Calculated properties

Crystal  Space group  Case  Functional  Remark  Isotropic hyperfine coupling constant of ¹⁷⁷Hf [MHz]  ¹⁷⁷Hf anisotropic hyperfine parameter b (A∥ = a + 2b) [MHz]
HfO2  Pca21  Ti on Hf's site, charge +1, spin 1/2, about C1 symmetry, nucleus: Hf with 7 O at 2.03 to 2.26 Å, 2.26 Å from the atom with the most spin  DD-PBE0 on HSE06 geometries  hardly checked against measurements for such a metal; a lower, rearranged state exists; the electron may be partly the host's own; the isotropic part lacks core polarization  -8.08  0.40